{"compound": "LaCuP2", "space_group": "I-4m2", "system": "on the lattice of YCuP2", "method": "GGA-PBEsol", "average nearest-neighbor distance [Å]": 2.421, "average distance from the La site to its 12 nearest neighbors [Å]": 2.960}
{"compound": "AgPd2Lu", "space_group": "P4/mmm", "system": "on the lattice of ScPd2Ag", "method": "r²SCAN", "remark": "without LO-TO splitting", "ω_max(Γ) [cm⁻¹]": 200}
{"compound": "HgNa2SiS4", "space_group": "I-42m", "system": "-4.5% uniaxial strain along [110]", "method": "r²SCAN", "strain energy per atom [meV/atom]": 10.13, "stress along the uniaxial loading direction (positive for tension) [GPa]": -2.967}
{"compound": "AgNi3Co2", "space_group": "P4/mmm", "system": "+1.5% biaxial strain in the (001) plane, other dimensions held", "method": "HSE", "net spin moment [μB/atom]": 1.1}
{"compound": "NiTiSrAs2", "space_group": "I-4m2", "method": "GGA-PBEsol", "C33 [GPa]": 86.34, "C44 [GPa]": 28.79, "νH": 0.306, "longitudinal sound velocity vl (polycrystalline) [km s⁻¹]": 4.433, "transverse wave speed cT in a polycrystalline solid [km s⁻¹]": 2.342, "Debye temperature from elastic constants [K]": 289.4}
{"compound": "MgBa2O2I2", "space_group": "I4/mmm", "method": "GGA-PBEsol", "total (electronic + ionic) dielectric constant": 10}
{"compound": "ZnAuCsTe2", "space_group": "Cmme", "method": "PET-MAD-S 1.6 (machine-learned potential)", "compression modulus [GPa]": 19}
{"compound": "Cd3HgSeTe3", "space_group": "P3m1", "method": "r²SCAN", "average electron effective mass [m₀]": 0.05}